crystal & method & barrier height for holes going from MgI₂ to Bi₂O₃ [eV] & barrier height for electrons going from Bi₂O₃ to MgI₂ [eV] \\
\hline
trigonal MgI₂(0001)/monoclinic Bi₂O₃(010) interface, fit 2 & r2SCAN+rVV10 with HSE06 band edges & -0.971 & 0.107 \\